compound; symmetry; theory; remark; ΔE relative to the B1 phase [meV atom⁻¹]
wurtzite lithium bromide; P6_3mc; DFT (PBEsol); -; 15.24
germanium telluride; F-43m; DFT-LDA; -; 366.8
niobium nitride; P6_3mc; revPBE; doubtful: it includes the strain energy of another functional's geometry; 191.9
lead selenide; Cmcm; DFT-LDA; doubtful: it includes the strain energy of another functional's geometry; 40.49